First-principles data

Compound, Symmetry, System, Functional, Remark, Result
In₂NiCo, No. 123, -, RPBE, -, net magnetization 0.19 Bohr magnetons per atom
VWS₂Se₂, No. 156, "neutral Se_{W} defect, cell size N_atoms = 24", PBE+D3(BJ), -, mean outward NN displacement Δr around the defect 0.089 angstrom; largest displacement of a host atom 0.168 angstrom
InGaSSe, R3m, "sheet, 3 layers", r²SCAN+D3(BJ), doubtful, IP 5.30 eV
GaLuO₃, No. 155, -, PBE, -, V/N 11.9 Å³/atom
Sr₂Ag₂AsPb, No. 187, "(11-20) slab, 9.4-Å-thick slab", PBE, -, nearest-neighbor distance averaged over all atoms 2.867 angstrom; geometric slab thickness excluding atomic radii 8.207 angstrom; shortest nearest-neighbor distance 2.595 angstrom
K2TaNbO6, Fm-3m, -, PBE, -, ρ 5.696 g/cm3; nearest-neighbor distance averaged over all atoms 2.180 angstrom; cell parameter a 8.054 angstrom; avg. distance from Ta to its 6 NNs 2.015 angstrom; avg. distance from Nb to its 6 NNs 2.012 angstrom
gamma-In₂S₃, -, "2D form, number of layers: 3", PBE+D3, -, electron affinity (EA) 6.03 eV
RuCo₃Si₈, No. 221, -, PBE, -, V/N 13.4 Å³/atom
Nb₅TaN₆, No. 189, -, PBE, without LO-TO splitting, highest optical phonon frequency at Γ 593 1/cm
Ta₂O₅, No. 65, "neutral Va_{Ta} defect, in the tantalum-rich limit, using a cell of 28 atoms", LDA, doubtful: it includes the strain energy of another functional's geometry, ΔE_f 14.31 eV
full-Heusler SnMnNi₂, -, "(1 1 0) slab, 4.2-Å-thick slab", PET-OMat-S (machine-learned potential), -, surface energy γ 1.25 J m-2
Ga₃Ni₂, No. 164, "(0001) slab, 4.9-Å-thick slab", PBEsol, -, average DOS within approximately ±0.2 eV of the Fermi level 0.574 states/eV per atom
Cu₅Ir, No. 12, -, PET-OMat-S (machine-learned potential), -, formation enthalpy 0.05 eV per atom
D023 ZrAl3, I4/mmm, "(100) surface, 8.0 Å film", PBEsol, -, average DOS within approximately ±0.2 eV of the Fermi level 0.546 states/eV per atom
FeAs2, Pnnm, "(010) surface, 12.0 Å film", WC, doubtful: it includes the strain energy of another functional's geometry, surface energy γ 1.56 J m-2
CrTi₃N₄, No. 12, -, PBEsol, -, net magnetization 0.13 Bohr magnetons per atom